First-principles data

With r2SCAN+rVV10, we obtain for a surface Si atom (bonded to H, Si and Ge, and to Cl of the adsorbate; 0.1 Å below the adsorbate-free surface's top heavy atom) beside reacted InCl3 (inserted into a surface Ge-Si bond) on Si0.5Ge0.5(100)-(2×1), with one H on each dimer atom (coverage 0.82 per nm²) (remark: one random arrangement of the alloy; other products may be lower) a r(Si-H) of 1.49 Å, a Si–Si bond length of 2.35 Å, a r(Si-Ge) of 2.39 Å and a d(Si–Cl_ads) of 2.12 Å.
With r2SCAN+rVV10, we obtain for a Si atom (in SiH3; bonded to 3 H, and to Au of the surface) of the adsorbed product of the step SiH4 → SiH3* + H* on pristine Au(111) (coverage = 0.86/nm2) (remark: the real surface's full reconstruction is left out; the product may have lower forms) a r(Si-H) of 1.48 Å, a Si–Au bond length to the surface of 2.37 Å and a vertical offset Δz from the highest non-H atom of the pre-adsorption surface of 2.5 Å.